{"formula": "triclinic ordered Al0.25In0.25Ga0.5P0.25Sb0.75", "sg": "P1", "case": "P1 order with 83% unlike pairs", "xc": "DFT-PBEsol", "energy relative to the ordered Pm structure [meV/atom]": -3.882}